PBE+D3(BJ) run on ordered Hf0.5Zr0.5Se2 (P-3m1), under biaxial strain of +1% in the (0001) plane finished: strain component in the direction normal to (0001) = -0.392 %